* amorphous Al2O3 with 7.2 OH per nm², surface O atom (bonded to 3 Al; accepting an H bond from O; 2.9 Å below the adsorbate-free surface's top heavy atom) beside intact adsorbed Al(NMe2)3, coverage 0.90 per nm²: r2SCAN+rVV10 (remark: one small patch, and a learned potential made the glass; the surface is metastable, as it has a lower form; at best metastable, as a reacted form is lower; a bond of the surface opens) smallest bond length d(O–Al) 1.81 angstrom, largest bonded O–Al distance 1.91 angstrom, H···acceptor distance of the hydrogen bond accepted from O 1.57 angstrom